Formula & Method & Ideal work of separation [J/m^2] & Minimum distance across the interface d$_{min}$ [Å] & Interface dipole potential step ΔV [eV] \\
\hline
Fm-3m PbS(100) on P63/mmc InGaO3(11-20) & r²SCAN+rVV10 & 1.38 & 2.42 & -0.20 \\
P3221 CaIr2P2(10-10) on P42/nmc HfO2(101) & r²SCAN+rVV10 & 1.21 & 2.12 & -0.61 \\